Simulation summary

Si(110), with one H on each top Si atom, surface Si atom (bonded to 2 Si, and to 2 F of the adsorbate; 1.1 Å above the adsorbate-free surface's top heavy atom) beside reacted F2 (split into 2 × F (on Si)), coverage 0.80 per nm² | r2SCAN on r2SCAN+rVV10 geometries (remark: other products may be lower) | Bader charge of Si (ground state): 1.45 e | Bader charge of Si (with the core hole, counting its charge): 0.94 e
amorphous Al2O3 surface with OH at an areal density of 7.2 nm⁻², O atom (bonded to H and C; accepting an H bond from O, donating an H bond to O) of intact adsorbed tBuCOOH, adsorbed at an areal density of 0.90/nm² | PBEsol ΔSCF on r2SCAN+rVV10 geometries (remark: not checked against measurements; one small patch, and a learned potential made the glass; the surface is metastable, as it has a lower form) | core-level O 1s binding-energy shift (relative to O bonded to H and C in gaseous tBuCOOH): -0.77 eV
self-trapped holes (a peroxide at charge +2) in amorphous InGaZnO4, on atoms within a few Å of an O site at the top of the valence band, originally bonded to Zn at 1.91 Å, In at 2.04 Å, In at 2.10 Å, Fermi level at the conduction band minimum, against the perfect film | r²SCAN (remark: a learned potential made the glass; not checked against measurements, and a related check on crystals missed; one site in one model) | formation energy (charge +2): 2.73 eV
amorphous SiO2 with an areal OH density of 4.1 groups/nm², reaction O-H* + Si(nPr)(OMe)3 → O-Si(nPr)(OMe)2* + MeOH (first ligand exchange), 1.45 nm² slab cell | HSE06-D3(BJ)//r2SCAN+rVV10 (remark: r2SCAN+rVV10 missed its lab check on barriers; one patch of a glass that a learned potential made) | activation barrier (from the adsorbed state): 1.57 eV | transition-state energy (relative to the separated reactants): 0.02 eV | reverse barrier (from the adsorbed products): 1.56 eV | overall barrier (largest rise from any state to a later one, desorption included): 1.57 eV
Mo(110)-(2×1) with 0.5 ML of O in threefold hollow sites, N atom (bonded to 3 Si) of intact adsorbed trisilylamine, adsorbed at an areal density of 0.89/nm² | PBEsol ΔSCF on r2SCAN+rVV10 geometries (remark: its lab check passed, but had no case like this; at best metastable, as a reacted form is lower) | core-level N 1s binding energy (from the Fermi level, calibrated to one measured line): 398.16 eV
a free-standing (100) film of 6 cation layers cut from antipolar orthorhombic (Pbca) HfO2, indexed on a 10.0 × 5.2 × 5.0 Å cell, in-plane lattice relaxed, with areas as cut, bare | r2SCAN+rVV10 (remark: not checked against measurements) | mean bond length of O bound to 2 cations (at the surface): 1.98 Å | mean Bader charge of O bound to 2 cations (at the surface): -1.23 e | mean bond length of O bound to 4 cations (at the surface): 2.21 Å | mean Bader charge of O bound to 4 cations (at the surface): -1.37 e
2H-aluminum nitride, Bi atom occupying an Al lattice site, electrically neutral | PBEsol (partly with r2SCAN force constants) + T-matrix (remark: not checked against measurements) | resonant phonon-scattering frequency: 2.2 THz
bare (0001)-oriented ruthenium surface, ordered monolayer of the alkyne C20H38 (R-C≡CH → RCC* + ½ H2, R = octadecyl), molecules packed at 3.97 per nm², 1 to a cell | BEEF-vdW on rev-vdW-DF2 geometries (remark: this kind of calculation missed its lab check; such changes were mostly too negative) | change in work function on coating: -1.12 eV
bare MgO(100), etch step SF4(g) → F (on 1 Mg) + SF3 (on 2 Mg and 1 O) (SF4 breaking its S-F bond), 1.41 nm² cell | r2SCAN+rVV10 (remark: not checked against measurements; a barrierless path may exist; the path starts from an adduct; the saddle covers only a later part of the step) | activation barrier (from the adsorbed state): 0.60 eV | transition-state energy (relative to the separated reactants): -0.88 eV
amorphous In-Ga oxide (In:Ga = 1:1), O atom (bonded to 1 In and 2 Ga; 3.75 Å from the defect) at an O vacancy holding one H (charge +1; as H on metal; the missing O was bonded to 2 In and 1 Ga; nearest metals In at 1.8 Å, In at 2.0 Å, Ga at 2.8 Å, In at 3.6 Å and Ga at 3.7 Å) | HSE06 on r2SCAN geometries (remark: such values missed their lab check; a learned potential made the glass; includes a lasting rearrangement of the glass) | quadrupole coupling C_Q of ¹⁷O: 3.94 MHz
the gas-phase reaction Al(Me-amd)(C2H5)2 → Al(Me-amd)(C2H5) + C2H5, Me-amd: N,N'-dimethylacetamidinate | r2SCAN-D4//PBE0-D3(BJ) (remark: not checked against measurements) | reaction enthalpy at 298 K: 301.2 kJ/mol
monoclinic HfO2(010) between TiN(001) electrodes with 3.7 more O per nm², added Al atom (bonded to 5 O at 1.84 to 1.98 Å; 2.4 Å into the monoclinic HfO2(010) from the electrode's outer plane) at Al on N's site (2.4 Å into the monoclinic HfO2(010) from the electrode's outer plane) in a stack | LAK ΔSCF on r2SCAN geometries (remark: atoms' shifts narrowly missed their lab check; one small model of the interface; includes a wider rearrangement of the stack; atoms move off their sites; the oxide's binding energies are probably too high) | core-level Al 2p binding energy (from the Fermi level, calibrated to one measured line): 75.40 eV
the aqueous oxidation of the Ge-Ge bond of Ge(SiH3)2(OH)-GeH3 (a cluster model of SiGe) by H2O2, 3 further explicit waters, etchant at 1 mol/L, one-step oxidation | PBE0-D3(BJ)/SMD//B3LYP-D4 (remark: this method missed its lab check; the change with temperature is unreliable; B3LYP-D4 and ωB97M-V disagree, so the saddle may be misplaced; ωB97M-V's barriers for Ge and SiGe are far above those from measured etch rates) | log10 of the Eyring rate per bond in s⁻¹ (80 °C, 1 mol/L of etchant): -9.0
Pt (111), bare, reaction Hf(NMe2)4 → C8H23HfN4* + H* (by C-H scission; Hf(NMe2)4 = tetrakis(dimethylamido)hafnium) at a full inhibitor layer of aniline (bound by aniline → aniline*; 1.8 per nm²), at a gas pressure of 10 Pa, in a 1.67 nm² simulation cell | transition-state theory on rev-vdW-DF2//r2SCAN+rVV10 (remark: not checked against measurements; assumes that the H is carried off; with estimated vibrations) | log10 of the net rate per site in s⁻¹, ignoring competing reactions (150 °C): -5.2 | log10 of the net rate per site in s⁻¹, ignoring competing reactions (250 °C): -5.3 | log10 of the net rate per site in s⁻¹, ignoring competing reactions (350 °C): -5.4
isolated Ru adatom on Cu(111) whose top layer contains Si at a fraction of 1/4 | transition-state theory on RPBE with r2SCAN+rVV10's prefactor (remark: not checked against measurements; a lower site may have been missed; functionals disagree on its spin; the added element's arrangement is assumed) | rate per path of hopping in the easiest direction (25 °C): 7.7e-11 s⁻¹ | rate per path of hopping in the easiest direction (100 °C): 2.9e-06 s⁻¹ | rate per path of hopping in the easiest direction (250 °C): 0.47 s⁻¹ | rate per path of hopping in the easiest direction (400 °C): 370 s⁻¹
B interstitial at a (113) twin boundary in C54-phase TiSi2, coverage of 1.4 solute atoms per nm², with c the longest axis and a the shortest | r2SCAN + Landauer transport (remark: this method missed its lab check on pure metals' clean boundaries; may not be converged) | specific resistance added to the clean boundary's: 0.070 fΩ m² | specific resistance: 1.74 fΩ m² | mean electron reflection probability: 51.1 % | Landauer conductance per area: 0.2936 ×10¹⁵ S/m²
gaseous SbHBr, name: bromohydridoantimony | ωB97X-D3(BJ) | Sb-H distance: 1.706 Å | Sb-Br distance: 2.478 Å | Br-Sb-H angle: 93 degrees
beta-Si3N4 (space group P63/m), Cr on Si's site, charge 0, spin 1, about Cs symmetry, nucleus: Cr with 4 N at 1.79 to 1.84 Å, part of the defect and with the most spin | PBEsol on HSE06 geometries (remark: transition-metal guests' couplings missed their lab check; the orbital term is left out, and may be large) | isotropic ⁵³Cr hyperfine coupling a: 20.3 MHz | axial ⁵³Cr hyperfine coupling b (A∥ = a + 2b): 5.39 MHz
orthorhombic Al2Ba3Ge2 (space group Immm, No. 71), lattice parameters a < b < c | r²SCAN | lattice constant a: 4.349 Å | lattice constant b: 5.162 Å | lattice constant c: 20.023 Å
heavily B-doped Si3Ge (P-4m2) with 1.56% substitution on the Ge sublattice (1.9×10²⁰ cm⁻³), ordered alloy supercell, periodic charge-neutral doping, pristine r2SCAN lattice constants, SOC not included | LAK on r2SCAN geometries (remark: not checked against measurements) | energy of the conduction valley at 0.33 of the way from Γ to Z relative to the band edge (undoped host): 0.156 eV | change on doping in the energy of the conduction valley at 0.33 of the way from Γ to Z relative to the band edge: -0.005 eV
gas-phase dissociation Zr(iPr)(OMe)3⁺ → Zr(OMe)3 + iPr⁺ | ωB97M-V//ωB97X-D3(BJ) (remark: not checked against measurements) | dissociation energy at 0 K: 2.79 eV
gas-phase dissociative electron attachment e⁻ + BMe2Et → BMe2⁻ + C2H5 | ωB97M-V//ωB97X-D3(BJ) (remark: not checked against measurements) | thermochemical threshold energy at 0 K: 4.26 eV
cubic Al2Au (space group Fm-3m, No. 225), C1 (fluorite) structure, fully relaxed tensile deformation in the [111] direction | r²SCAN | transverse strain (along [1-10], at 15% tensile strain): -3.9 % | transverse strain (along [1-10], at 17.5% tensile strain): -4.5 % | transverse strain (along [1-10], at 20% tensile strain): -4.9 % | transverse strain (along [1-10], at 22.5% tensile strain): -5.2 % | transverse strain (along [1-10], at 25% tensile strain): -5.6 % | transverse strain (along [1-10], at 27.5% tensile strain): -6.1 %
Al in place of one Rh atom 0.2 Å below the Al/Rh-terminated RhAl(110) surface | BEEF-vdW on rescaled rev-vdW-DF2 geometries (remark: the same calculation in rev-vdW-DF2 missed its lab check on pure metals) | substitution energy (Al taken from solid Al, Rh returned to solid Rh): 1.17 eV
Ta2O5 in non-crystalline form, reaction Ta-O + HF → Ta-F + H-O of one molecule with one Ta-O bond, for cleavage of one 2.06 Å bond selected for a low transition-state energy, where the attacked Ta has 5 O neighbors and the departing O has 2 Ta neighbors, with an Ta–O–Ta angle of 139° | r2SCAN+rVV10 (remark: barely checked against measurements; a learned potential made the glass; probably about 0.2 eV too low, to judge by coupled cluster on molecules; the search is unsure in glasses with a metal; the attacked bond doesn't fully break) | transition-state energy (relative to the free gas and the empty glass): -0.42 eV
O vacancy near the interface of HfO2 on SiO2 on Si(001), 0.3 Å into the Si from interface 1, the upper (001) face of Si against SiO2, total charge +1, reaction: Si-H-Si → Si-Si + H on a nearby anion | HSE06 (remark: one path at one site in one model; not checked against measurements) | forward barrier: 2.17 eV
m-O2Zr, Al_Zr defect, q = 0, S = 1/2, approximately C1 symmetry | DD-PBE0 on HSE06 geometries (remark: a lower, rearranged state exists) | net spin on all the Al atoms: -0.01 electrons | net spin on all the O atoms: 1.03 electrons | net spin on all the Zr atoms: -0.03 electrons